Simulation summary

In experiments on BN (cubic, F-43m), the electron affinity is -0.3 eV. At the DFT-LDA level, an atomically thin sheet of rhombohedral BN (number of layers: 2) (remark: doubtful) shows an electron affinity of 1.81 eV.
At the AM05 level, the (110) surface of ZrNF in No. 216 (9.1-Å-thick slab) shows an electron affinity of 1.83 eV.
At the r2SCAN meta-GGA level, the (100) surface of SnSiO4 in No. 31 (4.4-Å-thick slab) shows an electron affinity of 6.74 eV.
At the DFT (PBE) level, the (11-20) surface of Al2Ga3Sb5 in No. 160 (6.6-Å-thick slab) shows an electron affinity of 4.61 eV.
As measured, KCl (Fm-3m) has an electron affinity of 0.4 eV. According to DFT (PBEsol), the (001) surface of rock-salt KCl in Fm-3m (12.5 Å film) has an electron affinity of 1.22 eV.
According to PBE+D3(BJ), an atomically thin sheet of Ga2TeSe in No. 160 (number of layers: 1) (remark: doubtful) has an electron affinity of 4.17 eV.
At the r2SCAN meta-GGA level, a (11-20) film of GaAlSbBi (about 9 Å thick (on the ordered crystal's own axes), with As for the outermost Bi) shows an electron affinity of 4.03 eV.
At the optB88-vdW level, the (10-10) surface of VGaC2 in No. 186 (8.6-Å-thick slab) shows an electron affinity of 3.86 eV.
According to HSE06 hybrid DFT, the (11-20) surface of B2NP in No. 160 (8.7-Å-thick slab) has an electron affinity of 4.17 eV.
At the DFT (PBE) level, the (100) surface of WTiO5 in No. 31 (7.6-Å-thick slab) shows an electron affinity of 4.70 eV.
At the HSE06@PBE level, an atomically thin sheet of MoSeTe in No. 164 (number of layers: 1) (remark: doubtful) shows an electron affinity of 3.05 eV.
At the DFT-LDA level, an atomically thin sheet of bulk Janus 3R-MoSSe (number of layers: 1) (remark: doubtful) shows an electron affinity of 4.57 eV.